DFT results

Within DFT-r2SCAN, Ta segregated at the Σ9 (114)[1-10] symmetric tilt grain boundary in bcc W (solute on the W site 2.7 Å away from the interface plane, boundary area of 0.85 nm² per solute atom) (remark: this method missed its lab check) is found to have a dopant or impurity segregation energy, bulk W substitutional site as zero (negative if trapped) of 0.00 eV.